First-principles data

Pb6SnO8 [Fm-3m, No. 225] was studied in r²SCAN, where its G_Hill equals 42.64 GPa, its E_Hill equals 111.4 GPa, its C11 equals 164.6 GPa, its C12 equals 61.50 GPa and its C44 equals 37.56 GPa.

Within MACE-MPA-0 (machine-learned potential), rock-salt ZrS [Fm-3m] is found to have a G_Hill of 40.17 GPa, an E_Hill of 109.8 GPa, a C11 of 288.1 GPa, a C12 of 60.79 GPa, a C44 of 16.46 GPa and a νH of 0.366.

NiAgCu6 [P2/m, No. 10] was studied in EAM (force field), where its G_Hill equals 23.71 GPa, its E_Hill equals 66.52 GPa, its νH equals 0.403, its isotropic aggregate VP equals 4.020 km/s, its shear sound speed (polycrystalline) equals 1.621 km/s and its Debye temperature derived from elastic moduli equals 234.8 K.

Within SevenNet-0 (machine-learned potential), CoPt2Pd3 [R32, No. 155] is found to have a G_Hill of 48.89 GPa, an E_Hill of 134.7 GPa, a C11 of 251.5 GPa, a C12 of 169.5 GPa, a C13 of 127.9 GPa and a C33 of 301.1 GPa.